We ran r2SCAN+rVV10 on rhombohedral Ga2O3(01-12) on orthorhombic GeAsSe(001) and found that its W_sep is 0.53 J/m^2, its shortest interatomic distance across the interface is 2.74 Å and its interfacial dipole is 0.92 eV.
We ran r2SCAN on a Pt contact to CdSe(10-10) and found that its specific interfacial energy is 0.81 J/m^2.
We ran r2SCAN on the interface between crystalline Cr3Mo and amorphous HfO2, with 2 interfacial O atoms per nm² (remark: a learned potential made the glass) and found that its vacuum work function of the electrode cleaved from the insulator is 4.823 eV and its W_sep (unrelaxed) is 2.727 J/m^2.
When cubic TiW(100) [bcc (100)] on cubic MgSe2(100) is calculated with r2SCAN+rVV10 (remark: this method failed a lab check: work of separation), the W_sep is 3.71 J/m^2.